Formula & Symmetry & System & Method & Remark & Binding energy (positive if they attract) [eV] \\
\hline
Cu & Fm-3m & Al-C pair (Al on Cu's site and interstitial C), 108-site supercell, 1.98 Å apart, sharing 4 host neighbours, C beside 5 Cu & PBEsol on rescaled r²SCAN geometries & not checked against measurements; may not be converged with the k-mesh & -0.066 \\